Simulation summary

formula; symmetry; system; functional; remark; result
zinc-blende GeSi; F-43m; interstitial W, ordered model, neutral; HSE; from a small supercell, whose images affect the defect strongly; isotropic on-site force constant of W 16.5 eV/Å²
cubic BAs; F-43m; W on B's site, charge -1, W relaxed off the site, like an interstitial beside a vacancy; GGA-PBEsol; "rough, as its electronic state depends on the k-points; sensitive to a small gap between the defect's levels"; "on-site force constant of W along the softest direction 27.2 eV/Å²; on-site force constant of W along the intermediate principal axis 27.9 eV/Å²; maximum principal value of the onsite force-constant tensor Φii of the tungsten atom 30.2 eV/Å²"
monoclinic Ga2O3; -; tungsten substituting for gallium (WGa), Ga_oct site, defect charge +3; HSE; -; "on-site force constant of W along the softest direction 36.3 eV/Å²; on-site force constant of W along the intermediate principal axis 39.3 eV/Å²; maximum principal value of the onsite force-constant tensor Φii of the tungsten atom 45.6 eV/Å²"